Calculated properties

We ran r²SCAN+rVV10 on Ba2SiSe4 (Ama2) and found that its ΔH_f is -1.66 eV/atom.
We ran r²SCAN + spin-orbit coupling on RaSrI4 (R-3m) and found that its valence-band spin splitting is 0.00 meV, its valence-band spin-splitting coefficient α is 0.00 eV Å, its CB spin splitting is 0.00 meV and its conduction-band spin-splitting coefficient α is 0.00 eV Å.
When HfTiCAs (P-6m2) is calculated with DFT-r2SCAN, the ΔH_f is -1.03 eV/atom.
When Ac2HgIO8 (C2/m) is calculated with DFT-r2SCAN, the computed band-gap energy is 0.00 eV.
We ran DFT-r2SCAN on Rb2BaOsO4 (I-4) and found that its ΔH_f is -1.77 eV/atom.
We ran DFT-r2SCAN on HfPdAs (I4/mmm) and found that its interband part of Im ε(ω) at a photon energy of 3 eV is 13 and its interband part of Im ε(ω) at a photon energy of 5 eV is 10.
We ran DFT-r2SCAN on MgCu2Zn (P4/mmm) and found that its DOS at the Fermi level is 0.25 per eV per atom.
We ran DFT-r2SCAN on Na4CeO4 (C2/m) and found that its CBM effective mass is 25.00 m0.
When ScCuSb2 (P4/nmm) is calculated with DFT-r2SCAN, the shortest Cu–Sb bond length is 2.64 Å, the Sb–Sb nearest-neighbor distance is 2.96 Å and the shortest Sc–Sb bond length is 3.08 Å.
We ran DFT-HSE06 on Tl2Cu2ZrSe4 (C2/m) and found that its computed lowest direct bandgap is 0.77 eV, its computed band gap with SOC is 0.74 eV and its computed direct gap E_g,dir with spin-orbit coupling included is 0.74 eV.
When Tl2InCrCl6 (R-3) is calculated with r²SCAN+U+rVV10 shifted to the HSE06 gap, the computed onset–gap separation (E_onset − E_gap) is 0.02 eV, the direct absorption onset at α = 10 μm⁻¹ is 2.50 eV, the direct optical absorption coefficient α at λ = 589 nm is 0.00 per μm and the ideal solar conversion efficiency of a 0.5 micron thick PV cell without phonon-assisted absorption is 12.6 %.
When TmMn6Ga2Sn4 (P6/mmm) is calculated with DFT-r2SCAN, the modulus of rigidity (G) is 55.0 GPa, the modulus of elasticity is 130 GPa, the Poisson's ratio (μ) is 0.18, the ρ is 7.90 g cm⁻³, the incompressibility K is 66.9 GPa and the universal anisotropy index (5G_V/G_R + K_V/K_R − 6) is 0.10.
When Ba2HoCu3O6 (P4/mmm) is calculated with DFT-HSE06 (remark: 4f levels left out), the computed band-gap energy is 2.39 eV.
We ran DFT-r2SCAN on Hf2V4Ga3C3 (C2/c) and found that its shortest V–C bond length is 2.00 Å, its shortest Hf–C bond length is 2.27 Å and its Ga–Ga nearest-neighbor distance is 2.64 Å.
We ran r²SCAN+rVV10 on AgPuBr5 (C2/c) and found that its ΔH_f is -1.20 eV/atom.
When Mg2PtGa6 (C2/m) is calculated with DFT-r2SCAN, the Pt-5d N(E_F) per eV per Pt atom is 0.23, the Ga-4s N(E_F) per eV per Ga atom is 0.099 and the Ga-4p N(E_F) per eV per Ga atom is 0.26.
When Li2Ba2UN4 (C2/m) is calculated with DFT-HSE06, the computed lowest direct bandgap is 1.94 eV, the computed band gap with SOC is 1.94 eV and the computed direct gap E_g,dir with spin-orbit coupling included is 1.94 eV.
When CuAuZn5 (Imma) is calculated with DFT-r2SCAN, the real part ε_1 of the complex permittivity for 633 nm light is -11 and the ε_2 at 633 nm is 30.
When C17H12Br2N4O2S (P-1) is calculated with r²SCAN+rVV10, the ⟨V_Bader⟩(C) is 9.8 Å^3, the ⟨V_Bader⟩(H) is 5.9 Å^3, the ⟨V_Bader⟩(O) is 17.6 Å^3, the ⟨V_Bader⟩(N) is 12.5 Å^3, the ⟨V_Bader⟩(S) is 23.7 Å^3 and the ⟨V_Bader⟩(Br) is 36.6 Å^3.
We ran r²SCAN+rVV10 on RuI2Br (Amm2) and found that its real part ε_1 of the complex permittivity for 633 nm light is 8.4 and its ε_2 at 633 nm is 5.0.
When Y4GaPS2 (P2/m) is calculated with DFT-r2SCAN, the Bader partial charge averaged over Y sites is 1.76 e, the Bader partial charge averaged over Ga sites is -1.92 e, the Bader partial charge averaged over P sites is -1.98 e and the Bader partial charge averaged over S sites is -1.56 e.
When YPd7P2 (I4/mmm) is calculated with DFT-r2SCAN, the unscreened plasma energy of the conduction electrons is 4.04 eV, the unscreened plasma energy (minimum over polarisation directions) is 3.32 eV, the total solar absorptance of an opaque surface is 47 %, the fraction of daylight transmitted by a 10-nm-thick film is 22 %, the spectral width of the indefinite-permittivity range is 0.00 eV and the average interband dielectric loss factor ε″ over the 800–2500 nm band is 18.
When (NH4)2NaRh(NO2)6 (Fm-3) is calculated with DFT-r2SCAN, the electron DOS mass m_de is 14 m0, the N_C (300 K) is 1.3e+21 per cm³, the energy of the next conduction band above the lowest one is 0.00 eV, the hole mass is 2.9 m0, the hole density-of-states effective mass is 15 m0 and the effective density of states at the valence band edge at room temperature is 1.5e+21 per cm³.
We ran DFT-r2SCAN on Ba2CaCuSb2F14 (C2/c) and found that its ΔH_f is -3.14 eV/atom.